We ran the study of doping limits (r2SCAN+rVV10, against HSE06's band edges) on monoclinic ZrS₃ in P2₁/m, No. 11 and found that its EC − EF at the n-type doping limit is -0.80 eV and its p-type dopability limit above the valence band edge is -0.32 eV.

We ran the study of doping limits (r2SCAN+rVV10, against HSE06's band edges) on rhombohedral MgAl₂Te₂S₂ in R3̄m, No. 166 and found that its EC − EF at the n-type doping limit is 0.36 eV, its p-type dopability limit above the valence band edge is 1.09 eV and its doping limit (lesser of n-type and p-type) is 0.36 eV.

We ran the study of doping limits (r2SCAN, against HSE06's band edges) on Sr2ZnO3 in C2/c and found that its EC − EF at the n-type doping limit is 0.63 eV and its p-type dopability limit above the valence band edge is 0.39 eV.

We ran the study of doping limits (r2SCAN, against HSE06's band edges) on LiNbO3-type ZnSnO₃ and found that its EC − EF at the n-type doping limit is -0.83 eV and its p-type dopability limit above the valence band edge is 1.84 eV.

We ran the study of doping limits (r2SCAN+rVV10, against HSE06's band edges) on In5SnSb3Te in P1 and found that its EC − EF at the n-type doping limit is -0.20 eV and its p-type dopability limit above the valence band edge is 0.21 eV.

We ran the study of doping limits (r2SCAN+rVV10, against HSE06's band edges) on InSbS3 in Cmc21 and found that its EC − EF at the n-type doping limit is 0.34 eV and its p-type dopability limit above the valence band edge is -0.34 eV.

We ran the study of doping limits (r2SCAN, against HSE06's band edges) on chalcopyrite LiAlTe₂ and found that its EC − EF at the n-type doping limit is 0.87 eV, its p-type dopability limit above the valence band edge is 0.29 eV and its larger of the n-type and p-type doping limits is 0.87 eV.

When orthorhombic KLiO in Cmce, No. 64 is calculated with the study of doping limits (r2SCAN, against HSE06's band edges), the EC − EF at the n-type doping limit is 0.74 eV and the p-type dopability limit above the valence band edge is -0.13 eV.

We ran the study of doping limits (r2SCAN, against HSE06's band edges) on wurtzite-derived Mg₂PN₃ and found that its EC − EF at the n-type doping limit is 1.30 eV, its p-type dopability limit above the valence band edge is -0.01 eV and its doping limit (lesser of n-type and p-type) is -0.01 eV.

We ran the study of doping limits (r2SCAN+rVV10, against HSE06's band edges) on rhombohedral SnSb₂Te₄ in R3̄m, No. 166 and found that its EC − EF at the n-type doping limit is 0.42 eV and its p-type dopability limit above the valence band edge is -0.24 eV.

When tetragonal ZnAl₂GeN₄ in I4̄2m, No. 121 is calculated with the study of doping limits (r2SCAN, against HSE06's band edges), the EC − EF at the n-type doping limit is 1.15 eV and the p-type dopability limit above the valence band edge is 2.06 eV.

When monoclinic AgBO₂ in Cc, No. 9 is calculated with the study of doping limits (r2SCAN, against HSE06's band edges), the EC − EF at the n-type doping limit is 1.31 eV and the p-type dopability limit above the valence band edge is -0.38 eV.